Calculated properties

| Compound | Space group | Theory | Calculated direct band gap [eV] |
|---|---|---|---|
| PbMg$_{3}$S$_{4}$ | R3m, No. 160 | HSE06 | 2.448 |